DFT results

HSE06 on r²SCAN geometries predicts that a Ga atom (bonded to 6 O; 3.91 Å from the defect) at an O vacancy (charge +2; the missing O was bonded to 1 In, 1 Ga and 1 Zn; nearest metals Ga at 2.2 Å, In at 2.3 Å, Zn at 2.3 Å, Zn at 2.7 Å and Zn at 3.2 Å) in melt-quenched amorphous InGaZnO4 (quench rate 3 K/ps) (remark: such values missed their lab check; a learned potential made the glass) has a NQCC C_Q for Ga-71 of 9.2 MHz.
ωB97M-V with measured sublimation enthalpies predicts that deposition of solid Mo from gaseous MoO2I2 and CH3OH by MoO2I2 + 3 CH3OH → Mo + 3 HCHO + 2 H2O + 2 HI, with all other species gaseous (remark: this method missed its lab check) has a ΔHr at 298 K of 1.78 eV.
HSE06 on r²SCAN geometries predicts that an In atom (with a share of the trapped electrons; neighbours O at 2.16, 2.21 and 2.46 Å; nearest metal Ga at 3.00 Å; 1.43 Å from the defect) at an O vacancy (charge 0; the missing O was bonded to 3 In and 1 Ga; nearest metals In at 1.4 Å, Ga at 2.1 Å, In at 2.3 Å, In at 2.6 Å and Zn at 3.3 Å) in a-In–Ga–Zn–O with cation ratio In:Ga:Zn = 3:2:1 (remark: such values missed their lab check, which had only other elements; a learned potential made the glass; it may ionize in a larger cell; the sign means little, as η is near 1) has a ¹¹⁵In nuclear quadrupole coupling constant (C_Q) of 286 MHz and an electric field gradient asymmetry parameter of 0.98.
RPBE//rev-vdW-DF2 gives SiH2I2_ad → SiH2I_ad + I_ad on δ-Ni2Si (100) (Ni-terminated, axes b < a < c) (remark: it probably has a faster way to split) a transition-state level on the energy profile, with the gas-phase reactant as zero of -1.08 eV.
DFT-PBEsol predicts that the band of the bend of SiH bonded to four Si (2 modes per cell) at the reacting site after the step SiH4(g) → SiH3* + H* (at an adatom and the nearest rest atom (bare Si and bare Si)) on clean Si(111)-2×2 with adatoms (1.5 nm² cell) (remark: not checked against measurements; the product may have lower forms) has an infrared intensity I⊥ (per cell, field perpendicular to the surface plane) of 0.0 km/mol.
r²SCAN+rVV10 predicts that Cd-substituted polar orthorhombic Hf0.5Zr0.5O2 with Cd on 3.12% of cation sites and 1.56% of the O sites vacant to compensate it (stress-free, one quasi-random Zr16Hf15CdO63 cell, uniform polarization reversal with oxygen crossing the cation planes, through Pbcm) has a mean anion displacement relative to the cations of 0.693 Å and an effective charge of an anion over its travel of -2.02 e.
HSE06 ΔSCF gives an O atom (bonded to 3 Al at 1.77 to 1.87 Å; 2.4 Å from the defect's centre; 5.3 Å into the amorphous Al2O3 from the interface) at an O vacancy (charge 0; 5.2 Å into the amorphous Al2O3 from the interface) in a stack of a-Al2O3/a-InGa3Zn2O8 stack (remark: atoms' shifts narrowly missed their lab check; one small model of the interface) a change in the same atom's O 1s binding energy on introducing the defect of -0.04 eV.
RPBE on r²SCAN+rVV10 geometries predicts that single Al atom on free-standing graphene with a six-atom vacancy (one ring removed) whose 6 edge atoms are substituted by N (remark: the same calculation in r2SCAN+rVV10 missed its lab check) has a depth of the deepest binding site below the free-atom energy (positive if bound) of 3.58 eV and an energy at the most stable site relative to an adatom on the pristine sheet of -2.93 eV.
r²SCAN-D4//ωB97X-D3(BJ) gives the gas-phase reaction SiCl3(CH2CH2CH3) + SiH3NHSiH3 → SiCl2(N(SiH3)2)(CH2CH2CH3) + HCl (second reactant: a molecular model of an imide bridge; surface modeled: silicon nitride) (remark: not checked against measurements; part of the path wasn't followed, so the barrier may be higher) a ΔH‡(298 K) relative to separated reactants on the singlet surface of 70.0 kJ mol⁻¹.
transition-state theory on r²SCAN+rVV10 gives the reaction O-H* + Ru(EtCp)(dmpd) → O-Ru(EtCp)* + Hdmpd (Ru(EtCp)(dmpd) = (2,4-dimethylpentadienyl)(ethylcyclopentadienyl)ruthenium) on β-Si3N4(0001) with 6.0 OH and 6.0 NH per nm² (1.50 nm² cell, gas at 10 Pa) (remark: this method missed its lab check on sticking probabilities; the slab has a lower form) an Arrhenius Ea of the reaction from the adsorbed state at 250 °C of 1.08 eV, a log10 of the frequency factor for reaction of the adsorbed molecule in s⁻¹ at 250 °C of 12.6, a log10[k(250 °C)/s⁻¹] for the adsorbed precursor state reacting of 2.2, a log10 of the back-reaction rate constant in s⁻¹ at 250 °C of 8.9 and a log10 of the reactive sticking coefficient at 250 °C of -10.4.
scalar-relativistic ωB97M-V gives the Cr + Mo system (two neutral atoms in free space) (lowest electronic state found, relative to the separate atoms) (remark: not checked against measurements) an interatomic potential at 0.6 Å of 939.8 eV, an interatomic potential at 0.7 Å of 524.7 eV, an interatomic potential at 0.8 Å of 289.6 eV, an interatomic potential at 0.9 Å of 163.6 eV, an interatomic potential at 1 Å of 93.86 eV and an interatomic potential at 1.1 Å of 53.65 eV.
r²SCAN+rVV10 predicts that AlEt3 adsorbed on bare cubic TaN(100), distorted (coverage 0.65 per nm², intact) (remark: this method missed its lab check; the thin slab distorts; counts from the monomer, though the vapour can be largely dimers; the surface is metastable, as it has a lower form) has an adsorption energy, defined as E(adsorbate/surface) − E(surface) − E(free adsorbate) of -2.65 eV.
DD-PBE0 on HSE06 geometries gives N on O's site next to a vacancy of O in wurtzite ZnO (P63mc) (charge +2, spin 1/2, about Cs symmetry, nucleus: Zn with 1 N at 1.88 Å and 2 O at 1.89 Å, 1.88 Å from the atom with the most spin) an eQV_zz/h (⁶⁷Zn) of 67.8 MHz and a net spin within the atom's Voronoi cell of 0.012 electrons.
r²SCAN+rVV10 gives one H2O molecule in hydrogenated amorphous silicon, with 10% H (modelled as H12Si108) (at one cell's bottleneck, in a ring of 10 Si atoms, centred 1.92 Å from the nearest atom of the undisturbed glass, closest contact O to Si 1.86 Å) (remark: a learned potential made the glass; for the intact gas, which may also react with the glass; the gas is partly an ion, which semilocal DFT favours; a lower path may be missing) a jump distance of 4.5 Å, a maximum net displacement of a glass atom in the jump over the barrier of 0.3 Å, an ETS − E(shallower site) for that single hop at coarser settings of 0.59 eV and an ETS − E(deeper site) for that single hop at coarser settings of 2.24 eV.
HSE06 on r²SCAN+rVV10 geometries gives antipolar o-HfO2 (Pbca) with 6.25% of cation sites occupied by Lu and 6.25% by Nb (stress-free, one quasi-random Hf28Lu2Nb2O64 cell) (remark: not checked against measurements) a relative energy with respect to the ferroelectric Pca2_1 phase of -11.3 meV per formula unit.
a collision-limit estimate on ωB97M(2)//PBE0-D3(BJ) predicts that the gas-phase reaction Fe(CO)4(CNMe) → Fe(CO)4 + CNMe (CNMe: methyl isocyanide) (remark: not checked against measurements; far from the other functionals; a ground state's spin is unsure) has a maximum possible log10 k∞ at 200 °C, k∞ in s⁻¹ of -12.0, a maximum possible log10 k∞ at 300 °C, k∞ in s⁻¹ of -6.6 and a maximum possible log10 k∞ at 400 °C, k∞ in s⁻¹ of -2.8.
HSE06 on r²SCAN+rVV10 geometries gives polar orthorhombic HfO2 with Ti substituting for 12.5% of the cations (stress-free, one quasi-random Hf28Ti4O64 cell, uniform polarization reversal with oxygen crossing the cation planes, through Pbcm) (remark: not checked against measurements) a ΔEsw (switching barrier) of 160.7 meV per formula unit.
ωB97M-V/SMD//B3LYP-D4 gives TS2 (ZrF3-OZr(OH)3 + H3PO4, Zr–O cleavage, ZrO2 cluster model, aq.) (3 further explicit waters, etchant at 1 mol/L, a path on which the metal first binds the new group; at this point: 2 H transfers) a Zr-O Wiberg bond order (bond to the leaving group) of 0.73, an IAO atomic charge at the Zr centre of 1.91 e and a charge of the departing O atom in the intrinsic atomic orbital basis of -0.82 e.
transition-state theory on HSE06-D3(BJ)//r²SCAN+rVV10 predicts that the reaction [C6H5N]H* + Ru(EtCp)2 → [C6H5N]Ru(EtCp)* + EtCpH (Ru(EtCp)2 = bis(ethylcyclopentadienyl)ruthenium) at a full inhibitor layer of aniline (bound by aniline + OH* → C6H6N* + H2O; 3.9 per nm²), less one molecule per cell, on a-Ta2O5 with an OH site density of 4.7 sites/nm² (1.27 nm² cell, gas at 10 Pa) (remark: not checked against measurements; crowded by its periodic images; one patch of a glass that a learned potential made; the slab has a lower form; with estimated vibrations) has a log10[k(250 °C)/s⁻¹] for the adsorbed precursor state reacting of -16.4.
PBEsol + Landauer transport predicts that the Σ7(321)[-111] symmetric tilt GB of CsCl-type RuAl with Al replacing Ru (3.0 solute atoms per nm²) (remark: the same calculation in r2SCAN missed its lab check on pure metals' clean boundaries; may not be converged) has a solute-induced increase in specific grain boundary resistance of 0.34 fΩ m², an areal resistance of 1.41 fΩ m², a 1 − T̄ (T̄ = mean electron transmission probability) of 65.9 % and a ballistic Landauer conductance per unit area of 0.4666 ×10¹⁵ S/m².
DFT-HSE06 gives a P-on-O substitution in monoclinic HfO2 (on the O site with 3 Hf neighbours at a mean 2.08 Å, net spin 1 μB at charge 0 and 0 μB at charge -1) (remark: one charge is never the lowest (negative U); the host also self-traps holes; such energies were too low in their lab check) a vertical optical emission energy, defect to valence band, charge -1 before capture of 2.33 eV and a vertical optical ionization energy, hole to the valence band, initial charge state 0 of 4.24 eV.
r²SCAN+rVV10 predicts that the band of the antisymmetric Mo-Cl stretch of Cl bonded to Mo (the higher in wavenumber of 2 such; one mode per cell) at the reacting site before the step O-MoCl4* + H2O + H2O → O-MoCl3(OH)* + HCl + H2O (earlier: MoCl5 binds at O-H and loses Cl as HCl) on (101)-oriented alpha-cristobalite SiO2 with 4.9 Q3 Si-OH surface sites per nm² (1.6 nm² cell) (remark: such values missed their lab check in r2SCAN+rVV10) has a harmonic vibrational wavenumber ν̃ of 434 cm^-1.
DFT-r2SCAN gives an O atom (bonded to 5 In at 2.22 to 2.62 Å) in amorphous indium-zinc oxide (2:1 In:Zn) (defect-free, quenched sample 1) (remark: such values missed their lab check; a learned potential made the glass) a ¹⁷O quadrupole coupling C_Q (eQV_zz/h) of -1.03 MHz and an electric field gradient asymmetry parameter of 0.88.
transition-state theory on rev-vdW-DF2//r²SCAN+rVV10 gives the reaction [C2H5O]* + HfCp(NMe2)3 → NMe2* + [C2H5O]Hf(C5H5)(NMe2)2 (HfCp(NMe2)3 = (cyclopentadienyl)tris(dimethylamido)hafnium) at a full inhibitor layer of ethanol (bound by EtOH → C2H5O* + ½ H2; 4.7 per nm²), less one molecule per cell, on bare Cu(111) surface (1.48 nm² cell, gas at 10 Pa) (remark: not checked against measurements; from a constrained structure, not a true saddle; with estimated vibrations) a log10 of the site-normalised net rate (s⁻¹) at 150 °C, parallel reactions not considered of -2.7, a log10 of the site-normalised net rate (s⁻¹) at 250 °C, parallel reactions not considered of -2.7 and a log10 of the site-normalised net rate (s⁻¹) at 350 °C, parallel reactions not considered of -2.7.
PW6B95-D3(BJ)//ωB97X-D3(BJ) gives the gas-phase abstraction Sc(MeCp)3 + H → Sc(cyclo[C(CH2)CHCHCHCH])(MeCp)2 + H2 (remark: the same calculation in ωB97M-V missed its lab check on transition metals' reaction enthalpies) an enthalpy of reaction at 298 K of -84.9 kJ mol⁻¹.
r²SCAN on r²SCAN+rVV10 geometries gives a surface Ti atom (bonded to 5 N, and to O of the adsorbate; 0.1 Å below the adsorbate-free surface's top heavy atom) beside intact adsorbed HCOOH on bare TiN(100) surface (coverage 0.86 per nm²) (remark: at best metastable, as a reacted form is lower) a ground-state q_Bader(Ti) of 1.89 e and a Bader atomic charge q(Ti) in the core-hole final state, hole charge counted of 1.51 e.
TASK on r²SCAN geometries gives SnO2 (tetragonal, P42/mnm) with 6.25% Si occupancy of the Sn site (1.7×10²¹ cm⁻³) (periodic array of neutral dopants, at the undoped r2SCAN lattice, no spin-orbit coupling) (remark: the same calculation in HSE06 missed its lab check) a calculated doping-induced change in the separation of the host-like conduction and valence band edges of -0.275 eV.
r²SCAN+rVV10 on rescaled rev-vdW-DF2 geometries gives the Si_Co antisite 0.7 Å below the Si-terminated CoSi2(111) surface (remark: the same calculation in rev-vdW-DF2 missed its lab check on pure metals; the thin clean slab is slightly more stable with its upper planes slid) a Si_Co defect formation energy (μ_Si from solid Si, μ_Co from ferromagnetic bulk Co) of 0.78 eV and an E_segr from a like site at 3.8 Å depth to this site (negative if exothermic) of -0.92 eV.
DFT-PBEsol predicts that PtScGe (Pnma, no. 62) (r2SCAN structure, axes b < a < c) has a ballistic-limit conductance per cross-sectional area, current crossing the (111) plane of 0.484 ×10¹⁵ S/m².
PBEsol ΔSCF on HSE06 geometries predicts that a Hf atom (bonded to 6 O at 2.04 to 2.30 Å and 1 H at 2.07 Å; bonded to the added H; 1.4 Å into the monoclinic HfO2 from the interface) at an O vacancy with added 2 H (charge +2; 0.9 Å into the monoclinic HfO2 from the interface) in a stack of monoclinic HfO2(001) on amorphous SiO2 (remark: atoms' shifts narrowly missed their lab check; one small model of the interface; the frozen core made Hf's shifts 21% too large in test molecules) has a Hf 4f core-level shift relative to the mean binding energy inside the defect-free monoclinic HfO2 of 1.35 eV, a Hf 4f binding energy shift due to initial-state effects, taking as reference the mean line inside the defect-free monoclinic HfO2 layer of 1.37 eV and a Hf 4f final-state shift relative to the mean line of the defect-free monoclinic HfO2 interior of -0.02 eV.
transition-state theory with Eckart tunneling on ωB97M-V//ωB97X-D3(BJ) gives the gas-phase reaction Hf(N(CH3)2)4 + cyclo[NHSiH2NHSiH2] → Hf(cyclo[NSiH2NHSiH2])(N(CH3)2)3 + HN(CH3)2 (second reactant: a molecular model of a silazane ring of two Si; surface modeled: silicon nitride) (remark: not checked against measurements; a structure keeps a stray imaginary mode; overstated, as the saddle lies below the reactants) a log₁₀[k∞(100 °C)/(cm³ molec⁻¹ s⁻¹)] of -15.2, a log₁₀[k∞(200 °C)/(cm³ molec⁻¹ s⁻¹)] of -15.3, a log₁₀[k∞(300 °C)/(cm³ molec⁻¹ s⁻¹)] of -15.3 and a log₁₀[k∞(400 °C)/(cm³ molec⁻¹ s⁻¹)] of -15.2.
harmonic transition-state theory on rev-vdW-DF2 gives the reaction CH2CHCHCH2* + O* → CH2CHCHCH* + OH* on Ru(0001) (remark: this method missed its lab check on barriers) a log10 of the forward reaction rate per site in s⁻¹ at unit coverages and 200 °C of -1.2, a log10 of the forward reaction rate per site in s⁻¹ at unit coverages and 300 °C of 1.3, a log10 of the forward reaction rate per site in s⁻¹ at unit coverages and 400 °C of 3.1 and a log10(k_rev/s⁻¹) at 300 °C, per site at unit coverages of 4.6.